Simulation summary

crystal & system & functional & remark & ⁷¹Ga quadrupolar coupling constant C_Q [MHz] \\
\hline
indium gallium oxide (amorphous, 3 In per 1 Ga) & Ga atom (bonded to 4 O at 1.82 to 1.89 Å), defect-free, quenched sample 7 & r2SCAN with semicore states & such values missed their lab check; a learned potential made the glass; the sign means little, as η is near 1 & 14.1 \\